Computed values

At the r2SCAN+U level, monoclinic Ta₄Co₂O₁₃ (C2/m, No. 12) shows a density ρ of 7.02 g/cm3 and an energy relative to the most stable decomposition products of 56 meV atom⁻¹.
At the PBEsol+DMFT at 600 K with a fixed double counting level, monoclinic RuCoBr₆ (C2, No. 5) (double counting: fixed, kelvin: 600) shows a proportion of states on the magnetic ions at the poorer edge of the DMFT band gap, defined as 0 if the gap is absent or set by a broad band of 0.0 %.
At the hybrid DFT (HSE06) level, orthorhombic NbSc₂LiO₆ (Pmn2₁, No. 31) shows a computed smallest direct gap of 4.97 eV.
According to DFT (r2SCAN), tetragonal ScBa₂RaS₄F (I4/mcm, No. 140) has a total magnetic moment per atom of 0.0 μB per atom.
According to DFT (r2SCAN), rhombohedral Yb₅Tm₂O₈ (R3̄m, No. 166) (remark: 4f moments left out) has a total magnetic moment per atom of 0.0 μB per atom.
According to DFT (r2SCAN), hexagonal Be₃BaO₄ (P6̄2c, No. 190) has a density ρ of 4.38 g/cm3 and a cohesive energy (E_coh) of 6.03 eV per atom.
According to DFT (PBE), tetragonal YLiO₂ has a total magnetic moment per atom of 0.0 μB per atom.
At the DFT (r2SCAN) level, tetragonal Sn₂Au₂Na (I4/mmm, No. 139) shows a total magnetic moment per atom of 0.0 μB per atom.
According to hybrid DFT (HSE06), LiSrAs (P63/mmc) has a computed smallest direct gap of 1.93 eV.
At the an optimally tuned hybrid (PBE-based) level, trigonal H₃₀Si₁₄C₆O₂₅ (P321, No. 150) shows a computed difference between the minimum direct gap and the fundamental gap with the optimally tuned hybrid functional of 0.20 eV, a SR exact-exchange weight from optimal tuning of 42.7 % and a spread of the WF selected for tuning of 1.15 Å².
According to DFT (PBE), monoclinic RuFe₂Si₂ (C2/m, No. 12) has a total magnetic moment per atom of 0.4 μB per atom.
At the hybrid DFT (HSE06) level, cubic Y₃Li₃Sb₄ (I4̄3d, No. 220) shows a computed smallest direct gap of 0.76 eV.
At the DFT (r2SCAN) level, trigonal CuLuTe₂ (P3m1, No. 156) shows a density ρ of 7.47 g/cm3, an energy relative to the most stable decomposition products of 35 meV atom⁻¹ and a cohesive energy (E_coh) of 4.15 eV per atom.
According to DFT (PBE), orthorhombic Al₂Ba (Imma, No. 74) has a total magnetic moment per atom of 0.0 μB per atom.
According to DFT (r2SCAN), orthorhombic AgCrCs₄As₂ (Imm2, No. 44) has a density ρ of 4.68 g/cm3, an energy relative to the most stable decomposition products of 55 meV atom⁻¹ and a cohesive energy (E_coh) of 2.23 eV per atom.
At the r2SCAN+rVV10 level, hexagonal VNa₃Cl₆ (P6₃/mcm, No. 193) shows a density ρ of 2.11 g/cm3, an energy relative to the most stable decomposition products of 18 meV atom⁻¹ and a cohesive energy (E_coh) of 3.57 eV per atom.
According to r2SCAN+rVV10, BaReO3Cl3 (P21) has a density ρ of 4.49 g/cm3, an energy relative to the most stable decomposition products of 31 meV atom⁻¹ and a cohesive energy (E_coh) of 4.88 eV per atom.
At the DFT (PBE) level, Ba2Sc4Ac2O11 (Pmmm) shows a V/N of 15 A^3/atom.
At the AFQMC on cohesion (with the RPA's size correction) level, NaHF2 (R-3m) shows an E_coh (AFQMC) of 3.73 eV per atom and a correlation fraction of the cohesive energy (E_coh^corr/E_coh) of 30 %.
According to DFT (r2SCAN), MgSiAs2 (P-42c) has a total magnetic moment per atom of 0.0 μB per atom.
At the an optimally tuned hybrid with spin-orbit coupling level, trigonal Cs₂AgBiI₆ (cesium silver bismuth iodide) (P3̄m1, No. 164) shows a computed VBM–CBM gap of 2.9 eV.
At the DFT (r2SCAN) level, hexagonal Ni₄BP (P6̄, No. 174) shows a total magnetic moment per atom of 0.0 μB per atom.
According to DFT (r2SCAN), tetragonal PbSiN₂ (I4̄2d, No. 122) has a total magnetic moment per atom of 0.0 μB per atom.
According to r2SCAN+rVV10, monoclinic CsPS₃ (Cc, No. 9) has a V/N of 28 A^3/atom.
According to r2SCAN+U+rVV10 fit to orders, MnFe2O2F4 (P42/mnm) (transition: Néel) has a molecular-field Néel point (fit to ordered spin states) of 622 K, a θCW (fit to energies of magnetic configurations) of -752 K, a magnon bandwidth from energy mapping of 74 meV and a spin-wave velocity vsw from exchange constants fitted to different magnetic orders of 19.3 km/s.
At the DFT (PBEsol) level, tetragonal Rh₅MnTi₂B₂ (P4/mbm, No. 127) shows a density ρ of 9.20 g/cm3 and a total density of states (TDOS) at EF of 0.50 per eV per atom.
At the r2SCAN+U level, HeNiF3 (Fm-3m) shows a largest atom-resolved magnetic moment of 1.56 μ_B, a net magnetization of 0.22 T and a lowest energy among non-FM spin configurations, referenced to FM of 27.3 meV per magnetic atom.
According to DFT (r2SCAN), cubic Be₄TiZr (F4̄3m, No. 216) has a total magnetic moment per atom of 0.4 μB per atom.
According to r2SCAN+rVV10, monoclinic Mg(OH)₂·3H₂O (Cc, No. 9) has a formation energy from the elements of -1.3 eV per atom.
At the DFT (r2SCAN) level, cubic InCdEuLi (F4̄3m, No. 216) shows a density ρ of 6.83 g/cm3, an energy relative to the most stable decomposition products of 14 meV atom⁻¹, a cohesive energy (E_coh) of 2.22 eV per atom and a total density of states (TDOS) at EF of 0.37 per eV per atom.
At the DFT (LDA) level, tetragonal WLi₂S₄ (I4̄, No. 82) shows a total magnetic moment per atom of 0.0 μB per atom.
According to DFT (r2SCAN), chalcopyrite cadmium germanium phosphide has a total magnetic moment per atom of 0.0 μB per atom.